formula & system & theory & Ge Bader charge (one atom, 4.5 Å from the defect center) [e] & Ge Bader charge (one atom, 4.7 Å from the defect center) [e] & Ge Bader charge (one atom, 4.8 Å from the defect center) [e] \\
\hline
germanium-I & S–O complex (S$_\text{Ge}$–O$_\text{i}$), at the experimental lattice parameters, charge state 0 & DFT-r2SCAN & -0.01 & -0.01 & 0.01 \\